Simulation summary

TiRh6B3 (P6_3mc); DFT (PBEsol); net moment: 0.0 μB/atom
lead manganite (PbMnO3) (P4mm); r2SCAN+U; density: 8.51 g/cm³; energy above competing phases: 139 meV/atom; states at Fermi level: 0.10 per eV per atom
SrHgIn3 (I4mm); r2SCAN meta-GGA; energy of formation: -0.4 eV/atom
Sr2AuP2 (P63/mmc); DFT (PBE); volume: 25 Å³/atom
Cd2VO3(PO4) (P2_1/m); r2SCAN+U; net moment: 0.0 μB/atom
Ba2OI2 (Ibam); HSE06 hybrid DFT; calculated least direct gap: 4.36 eV
Cs2MoCl6 (I4/mmm); r2SCAN+U+rVV10; largest atomic moment: 1.44 μB; magnetisation: 0.00 T; lead of parallel spins over the best other order: -2 meV per magnetic atom
Lu4PtGa12 (Im-3m); r2SCAN meta-GGA; calculated band gap: 0.0 eV
bismuth niobate (BiNbO4) (Cmc2_1); r2SCAN+rVV10; energy of formation: -2.3 eV/atom
Mg3Ni2H12 (P-4m2); r2SCAN meta-GGA; net moment: 0.0 μB/atom
magnesium iodate (Mg(IO3)2) (P2_1); r2SCAN meta-GGA; volume: 15 Å³/atom
Sc2ZrOs2Cd (P4/mmm); r2SCAN meta-GGA; energy of formation: -0.5 eV/atom
Cs2AuBr (R-3m); r2SCAN+rVV10; energy of formation: -1.1 eV/atom
L12 Fe3Pt (Pm-3m), nonmagnetic calculation; DFT (PBE); calculated band gap: 0.0 eV
CaBi2 (Cmcm); r2SCAN+rVV10; density: 8.30 g/cm³; energy above competing phases: -15 meV/atom; cohesive energy: 3.08 eV/atom; states at Fermi level: 0.29 per eV per atom
Ta3O7F (Cmmm); r2SCAN meta-GGA; density: 7.17 g/cm³; energy above competing phases: 69 meV/atom; cohesive energy: 7.15 eV/atom